First-principles data

OFR2 predicts that nickel-site rhodium (Rh_{Ni}) in hexagonal perovskite barium nickelate (1 in 6) (remark: doubtful: it includes the strain energy of another functional's geometry) has a substitution energy E_sub of 0.67 eV.
mBEEF gives aluminum-site cadmium (Cd_{Al}) in In4AlAs4Sb in I-4m2 (1 in 5) a calculated HOMO-LUMO energy gap ΔEHL of 0.000 eV.
HSE06 predicts that a (001) slab of MgPd2As (about 8 Å thick (on the ordered crystal's own axes), with In for the outermost Mg) has a calculated VBM–CBM gap of 0.00 eV.
r2SCAN predicts that the (10-10) surface of TaMoSi in P-62m (17.9 Å film) has an electronic density of states near the Fermi level (within about 0.2 eV) of 0.437 states/eV per atom.
WC gives KHg4Bi2As in P4/mmm (remark: doubtful: the cell and its end members may not have kept one structure) a KHg4Bi3–KHg4As3 mixing energy (P4/mmm endmembers as reference) of 24.05 meV atom⁻¹.
HSE12s predicts that the (110) surface of CsO in Cmce (10.6 Å film) has a calculated VBM–CBM gap of 2.13 eV.
PBEsol0 gives a neutral oxygen interstitial defect (O_{i}) in HfTi2SnS8 in P2/m (24-atom cell) a calculated largest spacing between adjacent energy levels near the Fermi level of 1.091 eV and a calculated HOMO-LUMO energy gap ΔEHL of 1.091 eV.
optB88-vdW gives a (110) slab of V3Rh2Pt in P4/mmm (7.6 Å film) a calculated VBM–CBM gap of 0.00 eV.
r2SCAN predicts that the (010) surface of ZnTiN2 in Pna21 (9.7 Å film) has an ionization energy of 4.61 eV.
EAM (force field) gives PdPt4Ag3 in Amm2 an atomic volume of 15.3 Å³/atom.
r²SCAN+rVV10 predicts that arsenic-site antimony (Sb_{As}) in CuCo2As2O8 in P-1 (1 in 8) (remark: doubtful: it includes the strain energy of another functional's geometry) has a substitution energy E_sub of 0.84 eV.
HSE06 gives copper-site cobalt (Co_{Cu}) in chalcopyrite copper indium telluride (1 in 8) a calculated HOMO-LUMO energy gap ΔEHL of 0.349 eV and a highest spin moment of any atom of 1.915 Bohr magnetons.
SCAN+rVV10 gives selenium-site iodine (I_{Se}) in TiSn3S6Se2 in C2 (1 in 4) (remark: doubtful: it includes the strain energy of another functional's geometry) a substitution energy E_sub of -0.26 eV.
r2SCAN predicts that Lu substituting for Y in YCu3Al2 in Cmcm (1 in 4) has a substitution energy E_sub of 0.30 eV.
PET-OMat-S (machine-learned potential) predicts that AlB2-type yttrium diboride has a C44 of 163.5 GPa, a νH of 0.130, a longitudinal wave speed cL in a polycrystal of 8.271 km/s, a polycrystalline transverse sound velocity of 5.395 km/s and a Debye temperature ΘD from the average sound velocity of 767.2 K.
vdW-DF2 predicts that chromium-site antimony (Sb_{Cr}) in Nb6MoCr in I4/mmm (1 in 4) (remark: doubtful: it includes the strain energy of another functional's geometry) has a substitution energy E_sub of 0.53 eV.
r2SCAN gives a (100) slab of ScCoH3 in Cmcm (5.2 Å film) an electronic density of states near the Fermi level (within about 0.2 eV) of 0.203 states/eV per atom, a spin polarisation in the vicinity of the Fermi level of 23.33 % and a highest spin moment of any atom of 1.372 Bohr magnetons.
r²SCAN+SOC predicts that a (001) slab of YCu4P2 in P42/mnm (3.7 Å film) (remark: doubtful: it includes the strain energy of another functional's geometry) has an E_surf of 1.32 J/m².
PBEsol gives oxygen-site arsenic (As_{O}) (3-fold site) in ScIn2AlO6 in C2/m (1 in 24) a total magnetic moment per cell of 1 Bohr magnetons and a highest spin moment of any atom of 0.294 Bohr magnetons.
HSE06 predicts that the (110) surface of GdPdBi in F-43m (4.7 Å film) has an E_vac − E_CBM of 3.07 eV.
r²SCAN+D3(BJ) predicts that the (100) surface of SrO2 in Cmcm (5.2 Å film) has an ionization energy of 4.19 eV.
r²SCAN+SOC gives the (010) surface of TaNbMo2 in Cmm2 (6.9 Å film) a calculated VBM–CBM gap of 0.00 eV.
LDA gives a neutral Ag-on-In antisite (next to 9 Ag and 3 In) in Ag5In4 in P-1 (36-atom cell) an electronic density of states near the Fermi level (within about 0.4 eV) of 0.331 states/eV per atom.
PBEsol gives a neutral copper-on-rhodium antisite defect (Cu_{Rh}) in RhCu2In in I-4m2 (32-atom cell, from the pure elements) a formation enthalpy of 0.58 eV.
HSE12s predicts that a (11-20) slab of Hg2ZnTe3 in P3m1 (6.7 Å film) has a calculated VBM–CBM gap of 1.74 eV.
HSE06 predicts that the (101) surface of K2MnCl4Br2 in I4/mmm (17.0 Å film) has an average nearest-neighbour interatomic distance of 2.550 Å, a geometric slab thickness excluding atomic radii of 14.96 Å and a shortest interatomic distance d_min of 2.268 Å.
r²SCAN+D3(BJ)-ATM predicts that titanium-site tantalum (Ta_{Ti}) (site 2 of 2) in La4Ti3O12 in R-3 (1 in 6) has a total magnetic moment per cell of 1 Bohr magnetons and a highest spin moment of any atom of 0.347 Bohr magnetons.
rVV10 predicts that BiSbTe3 in Pmn21 has a ΔHf of -0.12 eV atom⁻¹.
BEEF-vdW predicts that rhodium-site nickel (Ni_{Rh}) (site 3 of 3) in Y4Rh3Pd in P4/mmm (1 in 12) has a substitution energy E_sub of 0.99 eV.
PET-OMat-S (machine-learned potential) predicts that Fe2HfF8 in I-42m has a C44 of 22.21 GPa, a νH of 0.370, a longitudinal wave speed cL in a polycrystal of 5.166 km/s, a polycrystalline transverse sound velocity of 2.346 km/s and a Debye temperature ΘD from the average sound velocity of 341.8 K.
HSE12s predicts that Ta3Pd in Cmmm has an electronic density of states near the Fermi level (within about 0.2 eV) of 0.808 states/eV per atom and a Fermi-surface average of vF of 4.594 10⁵ m/s.
LDA predicts that Co substituting for Cr in MoCrC2 in P63/mmc (25% Co) has an electronic density of states near the Fermi level (within about 0.4 eV) of 0.594 states/eV per atom.